{"compound": "HfTi3MoS10", "space_group": "P3m1", "method": "PBEsol+DMFT", "largest long-lived d-shell local moment in the paramagnetic state [μ_B]": 0.188, "highest instantaneous on-site magnetic moment of the d electrons [μ_B]": 1.833, "quasiparticle mass enhancement 1/Z": 1.159}
{"compound": "monoclinic VFe2Pt2", "space_group": "C2/m", "system": "+2% uniaxial strain along [010]", "method": "PBEsol+DMFT", "largest long-lived d-shell local moment in the paramagnetic state [μ_B]": 1.742, "highest instantaneous on-site magnetic moment of the d electrons [μ_B]": 2.373, "quasiparticle mass enhancement 1/Z": 3.030}
{"compound": "tetragonal molybdenum monoboride", "system": "-4.5% uniaxial strain along [001]", "method": "PBEsol+DMFT", "largest long-lived d-shell local moment in the paramagnetic state [μ_B]": 0.044, "highest instantaneous on-site magnetic moment of the d electrons [μ_B]": 1.713, "quasiparticle mass enhancement 1/Z": 1.079}
{"compound": "orthorhombic MnFe14Si", "space_group": "Cmmm", "method": "PBEsol+DMFT", "largest long-lived d-shell local moment in the paramagnetic state [μ_B]": 2.479, "highest instantaneous on-site magnetic moment of the d electrons [μ_B]": 2.932}
{"compound": "NiAuIn", "space_group": "Imma", "system": "-0.8% uniaxial strain along [010]", "method": "PBEsol+DMFT", "largest long-lived d-shell local moment in the paramagnetic state [μ_B]": 0.082, "highest instantaneous on-site magnetic moment of the d electrons [μ_B]": 0.980, "quasiparticle mass enhancement 1/Z": 1.305}
{"compound": "trigonal Mn2Co3Ge", "space_group": "P-3m1", "method": "PBEsol+DMFT", "largest long-lived d-shell local moment in the paramagnetic state [μ_B]": 3.394, "highest instantaneous on-site magnetic moment of the d electrons [μ_B]": 3.579}
{"compound": "tetragonal MnCo2InN", "space_group": "P4/mmm", "system": "+0.8% uniaxial strain along [001]", "method": "PBEsol+DMFT", "largest long-lived d-shell local moment in the paramagnetic state [μ_B]": 2.727, "highest instantaneous on-site magnetic moment of the d electrons [μ_B]": 3.076}
{"compound": "trigonal ordered MoPtSe2.5Te1.5", "space_group": "P3m1", "method": "PBEsol+DMFT", "largest long-lived d-shell local moment in the paramagnetic state [μ_B]": 1.379, "highest instantaneous on-site magnetic moment of the d electrons [μ_B]": 2.261, "quasiparticle mass enhancement 1/Z": 1.958}
{"compound": "MnFe3S4", "space_group": "P-42m", "method": "PBEsol+DMFT", "largest long-lived d-shell local moment in the paramagnetic state [μ_B]": 0.888, "highest instantaneous on-site magnetic moment of the d electrons [μ_B]": 2.014, "quasiparticle mass enhancement 1/Z": 1.937}
{"compound": "YTi3N4", "space_group": "P63/mmc", "system": "on the lattice of YHf3N4", "method": "PBEsol+DMFT", "largest long-lived d-shell local moment in the paramagnetic state [μ_B]": 0.138, "highest instantaneous on-site magnetic moment of the d electrons [μ_B]": 1.417, "quasiparticle mass enhancement 1/Z": 1.214}
{"compound": "tetragonal Ti5Mo4Al", "space_group": "P4/mmm", "method": "PBEsol+DMFT", "largest long-lived d-shell local moment in the paramagnetic state [μ_B]": 0.219, "highest instantaneous on-site magnetic moment of the d electrons [μ_B]": 1.800, "quasiparticle mass enhancement 1/Z": 1.153}
{"compound": "MnPt9Au2", "space_group": "P4/mmm", "system": "+1.5% biaxial strain in the (100) plane, other dimensions held", "method": "PBEsol+DMFT", "largest long-lived d-shell local moment in the paramagnetic state [μ_B]": 4.076, "highest instantaneous on-site magnetic moment of the d electrons [μ_B]": 4.171}